DFT results

[HSE] As_2O≡Ga• centre near the interface of Al2O3 on cation-terminated In0.5Ga0.5As(001), 0.5 Å into the In0.5Ga0.5As from interface 1, the upper cation-terminated (001) face of In0.5Ga0.5As against Al2O3, total charge 0, reaction: among the atoms of Ga-H + HCl, a step that breaks Cl-H and forms In-Cl, Al-O and H-H (remark: one path at one site in one model; a more direct path may be much lower; the H2 is bound to the site; an end point may not be fully relaxed; not checked against measurements): energy of the transition state relative to the neutral passivated site alone and HCl in the gas = 0.36 eV
[RPBE] a Si dangling bond (backed by three O) near the interface of SiO2 on Si(110), 4.3 Å into the amorphous SiO2 from interface 2, total charge 0, reaction: Si-H + HCl → Si-Cl + H2 (remark: one path at one site in one model; not checked against measurements): energy of the transition state relative to the neutral passivated site alone and HCl in the gas = 2.87 eV, energy of the final state relative to the neutral passivated site alone and HCl in the gas = 0.38 eV, reaction energy from separated reactants to separated products = 0.00 eV